4H-SiC co-doped with Al (10^20.1 cm⁻³) and N (10^19 cm⁻³) and grown at 1600 °C with an anion share of 1 | HSE06 defect energies in mass action | log₁₀(p/cm⁻³) 18.98 | log₁₀(compensating charge density/cm⁻³) 18.27 | dopant supersaturation 0.401 eV